First-principles data

According to r2SCAN+U, O10SrV4 (space group Cm) has a valence-band effective DOS at 300 K of 4.8e+20 cm^-3, a valence-band separation Ev1 − Ev2 within the VBM spin channel of 0.24 eV and an energy spacing ΔE between the α- and β-spin valence-band tops of 2.11 eV.